## CuCd<sub>5</sub> (P4/mmm), on the lattice of Au5Cu
MS-PBEl results
density of states N(E) averaged over approximately E<sub>F</sub> ± 0.2 eV: 0.293 states/eV per atom

## LaPdZnGe2 (I-4m2), +2% biaxial strain in the (110) plane
GGA-PBEsol results
density of states N(E) averaged over approximately E<sub>F</sub> ± 0.2 eV: 0.253 states/eV per atom
strain energy: 7.771 meV per atom
mean in-plane stress σ<sub>∥</sub> (positive = tensile): 3.274 GPa

## GaTi<sub>2</sub>C (R3m)
r²SCAN results
density of states N(E) averaged over approximately E<sub>F</sub> ± 0.2 eV: 0.292 states/eV per atom
average Fermi velocity: 4.761 10⁵ m/s
isotropically averaged Drude plasma energy: 3.772 eV
bare in-plane plasma frequency ω<sub>p</sub>,ab: 4.510 eV
intraband plasma frequency ω<sub>p</sub> (E ∥ c): 1.420 eV
⟨ρλ⟩ (orientational average): 18.55 10⁻¹⁶ Ω m²

## SnZr<sub>2</sub>Se<sub>3</sub>Te<sub>3</sub> (P3m1)
HSE results
remark: doubtful
density of states N(E) averaged over approximately E<sub>F</sub> ± 0.2 eV: 0.134 states/eV per atom

## Y<sub>2</sub>LaNC<sub>2</sub> (P-3m1), -1% biaxial strain in the (0001) plane
GGA-PBEsol results
density of states N(E) averaged over approximately E<sub>F</sub> ± 0.2 eV: 1.096 states/eV per atom
strain energy: 2.448 meV per atom
mean in-plane stress σ<sub>∥</sub> (positive = tensile): -2.420 GPa

## AlIn<sub>4</sub>PSb<sub>4</sub> (R3m)
HSE results
density of states N(E) averaged over approximately E<sub>F</sub> ± 0.2 eV: 0.026 states/eV per atom

## rock-salt TiN (Fm-3m)
LDA results
density of states N(E) averaged over approximately E<sub>F</sub> ± 0.2 eV: 0.389 states/eV per atom
average Fermi velocity: 7.491 10⁵ m/s
shear modulus (VRH average): 210.4 GPa
VRH Young's modulus: 518.0 GPa
single-crystal elastic constant C11: 688.8 GPa
single-crystal elastic constant C12: 137.4 GPa
expt.: shear modulus 176.2 GPa, Young's modulus 340 GPa, C11 625 GPa (cubic), C12 171 GPa (cubic)

## Zn2AuCu (P4/mmm), on the lattice of Pt2AuCu
LDA results
density of states N(E) averaged over approximately E<sub>F</sub> ± 0.2 eV: 0.267 states/eV per atom
average Fermi velocity: 9.823 10⁵ m/s